Computed values

Au4Ga3Sb3 in P3m1 | optPBE-vdW | density of states within about 0.4 eV of the Fermi level: 0.366 states/eV per atom
Ge11Si in P-4m2, neutral Ge vacancy (site 5 of 6), 48-atom cell | hybrid DFT (HSE06) | computed gap between filled and empty levels: 0.000 eV
Sr2FeAs2O6 in C2/m, neutral O vacancy (3-fold site), 33-atom cell | hybrid DFT (HSE06) (remark: doubtful) | computed widest gap near the Fermi level: 2.415 eV
NbSn2S3Se3 in P3m1, As replacing Se (site 1 of 3), 1-in-12 replacement | r2SCAN+D3(BJ) | lattice constant a: 3.640 Å | lattice constant c: 18.11 Å | mean distance from the doped site to its 3 nearest neighbours: 2.574 Å | change in volume per atom: -0.157 %
Cs2MgFeC6N6 in Fm-3m | PBEsol+DMFT | largest lasting moment of a d shell in the paramagnet: 0.000 μB | largest instantaneous moment of a d shell: 1.405 μB
LaPbSbO6 in P312, neutral interstitial H atom, 27-atom supercell, referenced to the pure elements | DFT (PBEsol) | formation energy: -0.22 eV
SbAsP6 in R3 | hybrid DFT (HSE06) | formation energy: 0.09 eV/atom
(001)-oriented VMo4 surface in C2/m, slab thickness = 8.0 Å | DFT-LDA (remark: doubtful: it includes the strain energy of another functional's geometry) | surface energy: 3.58 J/m2
Ni5SnGe in P4/mmm, Si replacing Ge, 1-in-4 replacement | hybrid DFT (HSE06) | density of states within about 0.4 eV of the Fermi level: 0.198 states/eV per atom
(101)-oriented LaRhPF surface in P4/nmm, slab thickness = 10.7 Å | hybrid DFT (HSE06) (remark: doubtful: it includes the strain energy of another functional's geometry) | surface energy: 1.00 J/m2
InYAl2N4 in P3m1, with +3% equibiaxial strain parallel to (0001) in the ordered crystal's frame | DFT (PBEsol) | computed widest gap near the Fermi level: 1.308 eV | computed gap between filled and empty levels: 1.308 eV
Sc3Si in Pnma | MGGAC | density of states within about 0.4 eV of the Fermi level: 0.967 states/eV per atom
Al6N4PSb in Cm, neutral Al vacancy (site 2 of 6), 24-atom cell | HSE12s+SOC | density of states within about 0.4 eV of the Fermi level: 0.178 states/eV per atom
(110)-oriented HfZn8 surface in I4/mmm, slab thickness = 11.7 Å | DFT (r2SCAN) | surface energy: 1.13 J/m2
(110)-oriented TiPdSi surface in Pnma, slab thickness = 9.7 Å | DFT (PBEsol) | work function: 4.14 eV
RhPt2Ni2Al5, (110) film, ~8 Å thick, indexed on the ordered crystal's axes, outermost Pt replaced by Ir | DFT (r2SCAN) | work function: 4.83 eV
Ta2WN3 in P3, neutral vacancy on the Ta sublattice (6-fold site), 36-atom supercell, referenced to the pure elements | DFT (r2SCAN) | formation energy: -0.10 eV
CdHg2ZnS4 in P3m1, Sb replacing Cd, 1-in-4 replacement | DFT (r2SCAN) | substitution energy: 3.06 eV
LiLuS2 in I41/amd | hybrid DFT (HSE06) | computed band gap: 2.96 eV
(100)-oriented Li2BaGeO4 surface in I-42m, slab thickness = 10.8 Å | DFT (r2SCAN) | computed band gap: 3.58 eV
(100)-oriented Hg2ZnSTe2 surface in I-4m2, slab thickness = 10.9 Å | HSEsol | computed band gap: 1.20 eV
WMoSiGe3 in Cm | MACE-MPA-0 (machine-learned potential) | volume: 15.0 Å³/atom
Fe7B3 in P63mc, neutral interstitial C atom, supercell of 40 atoms | OFR2 | density of states within about 0.4 eV of the Fermi level: 0.699 states/eV per atom | spin polarisation near the Fermi level: -35.35 % | net spin moment of the cell: 54.88 μB | largest spin moment on one atom: 2.336 μB
Na3GaI4 in I4/mmm | DFT (PBEsol) | hole mass (harmonic mean over directions): 0.308 m_e | shear modulus (Hill average): 9.17 GPa | Young's modulus (Hill average): 23.53 GPa | elastic constant C11: 41.61 GPa | elastic constant C12: 6.23 GPa
(11-20)-oriented Hf2CN4 surface in P-3m1, slab thickness = 5.3 Å | mTASK | computed band gap: 2.82 eV
GaAl3P2As2 in Amm2 | DFT (r2SCAN) | bulk modulus: 82 GPa
Sn4GeS4Se6 in Cm | HSE06+D3(BJ) (remark: doubtful: it includes the strain energy of another functional's geometry) | formation energy: -0.44 eV/atom
Rh2O3(II)-type Fe2O3 in Pbcn, Zn substituting for Fe, 1 in 16 | r2SCANh | computed widest gap near the Fermi level: 1.097 eV | computed gap between filled and empty levels: 1.097 eV | net spin moment of the cell: 72 μB | largest spin moment on one atom: 4.155 μB [observed: undoped Fe2O3 (R-3c): band gap 2.1 eV (300 K)]
Zr2AuGe2 in P4/mbm, (100) surface, 13.6 Å film | HISS | computed band gap: 0.00 eV
(101)-oriented Ta4VMo surface in P4/mmm, slab thickness = 12.1 Å | r2SCAN+SOC | work function: 3.78 eV
SrPb3Ti4O12 in Amm2, Sn replacing Pb (site 1 of 3), 1-in-6 replacement | DSH | computed widest gap near the Fermi level: 3.294 eV | computed gap between filled and empty levels: 3.294 eV
In6GaN2As5 in R3m, neutral Ga interstitial, 42-atom supercell, referenced to the pure elements | WC (remark: doubtful: it includes the strain energy of another functional's geometry) | formation energy: -0.08 eV